Calculated properties

| Formula | Case | Functional | Remark | Result |
|---|---|---|---|---|
| reactant complex of the gas-phase ligand exchange MoCp2Cl2 + AlH3 → MoHCpCl2 + AlH2Cp | singlet state | ωB97X-D3(BJ) | - | r_Mo–C (bond cleaved in the reaction) 2.22 Å; Mayer bond order of the reaction's scissile Mo–C bond 2.69; r_Al–H (bond cleaved in the reaction) 1.61 Å; Mayer bond order of the reaction's scissile Al–H bond 0.90; molybdenum–hydrogen distance for the bond that the reaction forms 3.71 Å; Mayer bond order (MBO) of the Mo–H bond created during the reaction 0.00 |
| Ni(001)/P4mm-PbZr0.5Ti0.5O3(001)/Ni(001) junction in short circuit | 17 cation monolayers, PbO-terminated, ordered alloy, fcc Ni electrodes pseudomorphically strained to the film, single domain | HSE06 band edges on the r²SCAN+rVV10 line-up | this method missed its lab check; an interface reacted | electron Schottky barrier height with polarization pointing away from the interface 1.43 eV; n-type Schottky barrier with polarisation pointing towards the interface 1.35 eV; hole Schottky barrier height with polarization pointing away from the interface 2.10 eV; hole barrier height for polarization directed toward the interface 2.17 eV |
| wurtzite GaN | Zn_Ga–Li_Ga pair, total magnetization (μB): 2 for q = -1, 1 for q = -2 | HISS | the pair isn't bound at some charges; such values missed their lab check | PL band width W(0 K) for electron capture by the -1 state 0.49 eV; free-to-bound emission linewidth at 0 K (hole capture in charge state -2) 0.43 eV |
| amorphous SiO2 with 4.1 OH per nm² | band of the twist of CH2 bonded to C and N (mixed with the twist of CH2 bonded to two C; rock of CH2 bonded to C and N; the lower in wavenumber of 2 such; one mode per cell) at the reacting site after the step O-H* + SiMe3(NC4H8) → O-SiMe2(NC4H8)* + CH4, 1.5 nm² cell | r²SCAN+rVV10 | such values missed their lab check in r2SCAN+rVV10; one small patch, and a learned potential made the glass; the product may have lower forms | harmonic normal-mode frequency 1201 cm-1 |